Computed values

| formula | symmetry | method | calculated bandgap energy [eV] |
|---|---|---|---|
| PbGe7 | R3, no. 146 | GFN1-xTB (tight binding) | 0.00 |